Calculated properties

formula & symmetry & method & calculated energy band gap [eV] \\
\hline
HfNb7N8 & Cmmm & revTPSS & 0.0 \\